First-principles data

Cd-doped layered hexagonal ZnS (16.7% of cation sites, layers held flat), stress-free, Zn40Cd8S48 SQS supercell, one configuration
functional: LDA
remark: not checked against measurements
energy relative to the wurtzite-type (B4) structure: 332.4 meV per formula unit

layered hexagonal (held flat) GaN with Li on 12.5% of the cation sites and Ta on 12.5% of the cation sites, stress-free, one quasi-random Ga36Li6Ta6N48 cell
functional: GGA-PBEsol
remark: not checked against measurements
energy relative to the wurtzite-type (B4) structure: 183.7 meV per formula unit

GaN with dual cation substitution by Li (4.17%) and Nb (4.17%) in the layered-hexagonal (h-BN-type) phase, layers held planar, stress-free, Ga44Li2Nb2N48 SQS supercell, one configuration
functional: HSE06 on r2SCAN+rVV10 geometries
remark: not checked against measurements
energy relative to the wurtzite-type (B4) structure: 383.9 meV per formula unit

NaCl-type ZnO with 8.33% Li and 8.33% B substitution on the cation sublattice, stress-free, Zn40Li4B4O48 SQS supercell, one configuration
functional: r²SCAN
remark: the same calculation in r2SCAN+rVV10 missed its lab check
energy relative to the wurtzite-type (B4) structure: 176.4 meV per formula unit

NaCl-type AlN with 8.33% Be and 8.33% Sn substitution on the cation sublattice, stress-free, Al40Be4Sn4N48 SQS supercell, one configuration
functional: r²SCAN
remark: the same calculation in r2SCAN+rVV10 missed its lab check
energy relative to the wurtzite-type (B4) structure: 406.5 meV per formula unit

Mg-doped zincblende AlN (6.25% cation substitution) with charge-compensating vacancies on 2.08% of the N sites, stress-free, Al45Mg3N47 SQS supercell, one configuration
functional: r²SCAN
remark: not checked against measurements
energy relative to the wurtzite-type (B4) structure: 46.4 meV per formula unit

zinc blende ZnO co-doped with 25% Li and 25% B on the cation sites, stress-free, Zn24Li12B12O48 SQS supercell, one configuration
functional: LDA
remark: not checked against measurements
energy relative to the wurtzite-type (B4) structure: 2.8 meV per formula unit

NaCl-type Al0.75Sc0.25N containing compensating cation vacancies on 2.08% of the cation sites and compensating N vacancies on 2.08% of the N sites, stress-free, Al35Sc12N47 SQS supercell, one configuration
functional: r2SCAN+rVV10
remark: this method missed its lab check
energy relative to the wurtzite-type (B4) structure: 119.0 meV per formula unit

zinc blende AlN co-doped with 8.33% In and 8.33% Y on the cation sites, stress-free, Al40In4Y4N48 SQS supercell, one configuration
functional: LDA
remark: not checked against measurements
energy relative to the wurtzite-type (B4) structure: 48.7 meV per formula unit

rock salt Al0.75Sc0.25N with Ca on 4.17% of the cation sites and O on 4.17% of the anion sites, stress-free, one quasi-random Al34Sc12Ca2N46O2 cell
functional: HSE06 on r2SCAN+rVV10 geometries
remark: the same calculation in r2SCAN+rVV10 missed its lab check
energy relative to the wurtzite-type (B4) structure: 192.5 meV per formula unit

NaCl-type ZnO with 25% Li and 25% Al substitution on the cation sublattice, stress-free, Zn24Li12Al12O48 SQS supercell, one configuration
functional: HSE06 on r2SCAN+rVV10 geometries
remark: the same calculation in r2SCAN+rVV10 missed its lab check
energy relative to the wurtzite-type (B4) structure: 47.6 meV per formula unit

NaCl-type AlN with 8.33% Sr and 8.33% Sn substitution on the cation sublattice, stress-free, Al40Sr4Sn4N48 SQS supercell, one configuration
functional: r²SCAN
remark: the same calculation in r2SCAN+rVV10 missed its lab check
energy relative to the wurtzite-type (B4) structure: 476.0 meV per formula unit

cubic zinc-blende Zn0.67Mg0.33O with La substituted on 12.5% of the cation sites and 6.25% of the cation sites left vacant for charge compensation, stress-free, Zn23Mg16La6O48 SQS supercell, one configuration
functional: r2SCAN+rVV10
remark: not checked against measurements
energy relative to the wurtzite-type (B4) structure: 19.5 meV per formula unit

NaCl-type AlN with 16.7% Be and 16.7% Ti substitution on the cation sublattice, stress-free, Al32Be8Ti8N48 SQS supercell, one configuration
functional: HSE06 on r2SCAN+rVV10 geometries
remark: the same calculation in r2SCAN+rVV10 missed its lab check
energy relative to the wurtzite-type (B4) structure: 221.2 meV per formula unit

layered hexagonal Zn0.67Mg0.33O with its layers held flat and S on 8.33% of the anion sites, stress-free, Zn32Mg16O44S4 SQS supercell, one configuration
functional: r²SCAN
remark: not checked against measurements
energy relative to the wurtzite-type (B4) structure: 104.2 meV per formula unit

NaCl-type AlN with 8.33% Be and 8.33% Zr substitution on the cation sublattice, stress-free, Al40Be4Zr4N48 SQS supercell, one configuration
functional: HSE06 on r2SCAN+rVV10 geometries
remark: the same calculation in r2SCAN+rVV10 missed its lab check
energy relative to the wurtzite-type (B4) structure: 263.3 meV per formula unit

zinc blende Zn0.67Mg0.33O with Hf on 4.17% of the cation sites and compensating vacancies on 4.17% of the cation sites, stress-free, one quasi-random Zn28Mg16Hf2O48 cell
functional: GGA-PBEsol
remark: not checked against measurements
energy relative to the wurtzite-type (B4) structure: 33.8 meV per formula unit

ZnO in the sodium chloride structure with Na occupying 4.17% of the cation positions and 2.08% of the O positions left vacant to balance the charge, stress-free, Zn46Na2O47 SQS supercell, one configuration
functional: LDA
remark: the same calculation in r2SCAN+rVV10 missed its lab check
energy relative to the wurtzite-type (B4) structure: 165.6 meV per formula unit

NaCl-type Zn0.67Mg0.33O with In on 4.17% of cation sites, compensated by 2.08% cation-site vacancies, stress-free, Zn29Mg16In2O48 SQS supercell, one configuration
functional: r²SCAN
remark: the same calculation in r2SCAN+rVV10 missed its lab check
energy relative to the wurtzite-type (B4) structure: 30.3 meV per formula unit

NaCl-type Al0.75Sc0.25N with 2.08% Mg and 2.08% Hf substitution on the cation sublattice, stress-free, Al34Sc12HfMgN48 SQS supercell, one configuration
functional: r2SCAN+rVV10
remark: this method missed its lab check
energy relative to the wurtzite-type (B4) structure: 145.3 meV per formula unit

Nd-doped layered hexagonal GaN (25% of cation sites, layers held flat), stress-free, Ga36Nd12N48 SQS supercell, one configuration
functional: r2SCAN+rVV10
remark: not checked against measurements
energy relative to the wurtzite-type (B4) structure: 367.3 meV per formula unit

rock salt Al0.67Sc0.33N with P on 2.08% of the anion sites, stress-free, Al32Sc16PN47 SQS supercell, one configuration
functional: GGA-PBEsol
remark: the same calculation in r2SCAN+rVV10 missed its lab check
energy relative to the wurtzite-type (B4) structure: 71.6 meV per formula unit

Zn-doped layered hexagonal BeO (33.3% of cation sites, layers held flat), stress-free, Be32Zn16O48 SQS supercell, one configuration
functional: HSE06 on r2SCAN+rVV10 geometries
remark: not checked against measurements
energy relative to the wurtzite-type (B4) structure: 236.3 meV per formula unit

rock salt Al0.75Sc0.25N with Mg on 2.08% of the cation sites and Si on 2.08% of the cation sites, stress-free, one quasi-random Al34Sc12SiMgN48 cell
functional: r²SCAN
remark: the same calculation in r2SCAN+rVV10 missed its lab check
energy relative to the wurtzite-type (B4) structure: 207.3 meV per formula unit

zinc blende AlN co-doped with 12.5% Zn and 12.5% Ge on the cation sites, stress-free, Al36Zn6Ge6N48 SQS supercell, one configuration
functional: GGA-PBEsol
remark: not checked against measurements
energy relative to the wurtzite-type (B4) structure: -8.5 meV per formula unit

layered hexagonal (held flat) Al0.67Sc0.33N with Zn on 2.08% of the cation sites and Ti on 2.08% of the cation sites, stress-free, one quasi-random Al30Sc16TiZnN48 cell
functional: LDA
remark: not checked against measurements
energy relative to the wurtzite-type (B4) structure: 20.9 meV per formula unit

GaN with dual cation substitution by Sr (8.33%) and Si (8.33%) in the layered-hexagonal (h-BN-type) phase, layers held planar, stress-free, Ga40Sr4Si4N48 SQS supercell, one configuration
functional: GGA-PBEsol
remark: not checked against measurements
energy relative to the wurtzite-type (B4) structure: 422.4 meV per formula unit

Al0.75Sc0.25N with dual cation substitution by Ca (4.17%) and Hf (4.17%) in the layered-hexagonal (h-BN-type) phase, layers held planar, stress-free, Al32Sc12Hf2Ca2N48 SQS supercell, one configuration
functional: GGA-PBEsol
remark: not checked against measurements
energy relative to the wurtzite-type (B4) structure: 60.7 meV per formula unit

sphalerite-structure ZnO:Co (8.33 at.% of cations), stress-free, Zn44Co4O48 SQS supercell, one configuration
functional: HSE06 on r2SCAN+rVV10 geometries
remark: not checked against measurements; a structure has almost no gap, so the k-mesh may be too coarse; an electronic state is unsure
energy relative to the wurtzite-type (B4) structure: 22.8 meV per formula unit